Calculated properties

| formula | system | theory | shortest Bi-S distance [Å] |
|---|---|---|---|
| single Bi atom on freestanding 1H-NbS2 monolayer with one S vacancy in the top S layer | binding site reached from above the sheet | rev-vdW-DF2 | 2.86 |